DFT results

- CuNiPtO<sub>4</sub> (P4<sub>1</sub>22): r²SCAN+U (remark: the magnetic order is undecided) largest atomic moment 1.62 μB, magnetisation 0.16 T, size of the spin polarisation at Fermi level 100 %
- YCoMnF<sub>7</sub> (Pna2<sub>1</sub>): r²SCAN+U largest atomic moment 4.25 μB, magnetisation 0.00 T, lead of parallel spins over the best other order -11 meV per magnetic atom
- Na4CuNi2MnF12 (Cc): DFT-r2SCAN largest atomic moment 4.05 μB, magnetisation 0.00 T, lead of parallel spins over the best other order -35 meV per magnetic atom
- TiV<sub>6</sub>Ga (F4<sub>1</sub>32): DFT-r2SCAN (remark: the magnetic order is undecided) largest atomic moment 0.97 μB, magnetisation 0.01 T, size of the spin polarisation at Fermi level 8 %, lead of parallel spins over the best other order -7 meV per magnetic atom